diffusion of the pair of substitutional Ti and a vacancy on Al sites along the Σ5 (310)[001] symmetric tilt grain boundary in CsCl-type RhAl was studied in r2SCAN meta-GGA (remark: not checked against measurements), where its segregation energy referenced to the identical defect in bulk RhAl (negative values favor segregation) equals -0.82 eV.